DFT results

YNi8In3 (R3m); r2SCAN meta-GGA; volume-normalised absorption cross-section of a small spherical particle in water over 400–700 nm: 20 μm²/μm³; volume-normalised absorption cross-section of a small spherical particle in water over 700–1350 nm: 4.0 μm²/μm³
NbCrNi (Amm2); r2SCAN meta-GGA; average Bader volume of Nb: 15.1 Å3; average Bader volume of Cr: 12.3 Å3; average Bader volume of Ni: 13.3 Å3
C4H6N14Ni (P-1); r2SCAN+rVV10; electron effective mass for density of states calculations: 11 m₀; effective density of states for electrons at T = 300 K: 9.6e+20 cm⁻³; energy separation to the next conduction band of the same spin: 0.02 eV; absolute energy difference between the majority- and minority-spin conduction band edges: 0.76 eV; m_h*: 5.0 m₀; hole DOS effective mass: 5.4 m₀
EuMn2Sb2 (P-3m1); r2SCAN+rVV10; net magnetization: 0.61 T; spin polarization P at the Fermi energy: 86 %
Y3ScSn2C (Immm); r2SCAN meta-GGA; N(E_F) with SOC: 0.05 per eV per atom
Cs3MoF6 (I4/mmm); r2SCAN+U; local magnetic moment on Mo: 1.72 μB
KMnUS3 (Cmcm); HSE06 hybrid DFT; theoretical E_g (one spin channel): 3.54 eV
Cd2SnBr6 (C2/m); r2SCAN+rVV10; effective electron mass in the b direction: 0.40 m₀; electron effective mass m_e* along the c direction: 0.55 m₀; electron effective mass m* parallel to the reciprocal axis a*: 1.0 m₀
D019 Sc3In; r2SCAN meta-GGA; shortest Sc–Sc distance: 3.15 Å; closest Sc–In contact distance: 3.18 Å
YCu2Sb2O4Se2 (I4/mmm); r2SCAN+rVV10; average Bader charge of Y: 2.27 e; average Bader charge of Cu: 0.41 e; average Bader charge of Sb: 1.87 e; average Bader charge of O: -1.36 e; average Bader charge of Se: -0.70 e
Hg2SnBr8 (C2/m); r2SCAN+rVV10; closest Hg–Br contact distance: 2.45 Å; closest Sn–Br contact distance: 2.61 Å
ScNiC (P42/mmc); r2SCAN meta-GGA; 3d orbital population per Sc atom (occupied states): 1.8; centre of gravity of the occupied Sc 3d states with respect to the Fermi energy: -2.72 eV; 3d orbital population per Ni atom (occupied states): 8.6; centre of gravity of the occupied Ni 3d states with respect to the Fermi energy: -2.49 eV; 2p orbital population per C atom (occupied states): 3.6; centre of gravity of the occupied C 2p states with respect to the Fermi energy: -3.75 eV
Sr2RhAu3In4 (P-4m2); r2SCAN meta-GGA; formation energy: -0.58 eV/atom
Ca2Ni3PtGe4 (P-4m2); r2SCAN meta-GGA; average Bader charge of Ca: 1.40 e; average Bader charge of Ni: -0.38 e; average Bader charge of Pt: -1.06 e; average Bader charge of Ge: -0.15 e
C15H14BrN3O4 (P21); r2SCAN+rVV10; hole effective mass along the b axis: 37 m₀
Y2HfRh5Ga2 (P4/mbm); r2SCAN meta-GGA; 4d orbital population per Y atom (occupied states): 2.0; centre of gravity of the occupied Y 4d states with respect to the Fermi energy: -2.64 eV; 5d orbital population per Hf atom (occupied states): 2.7; centre of gravity of the occupied Hf 5d states with respect to the Fermi energy: -2.57 eV; 4d orbital population per Rh atom (occupied states): 8.4; centre of gravity of the occupied Rh 4d states with respect to the Fermi energy: -2.59 eV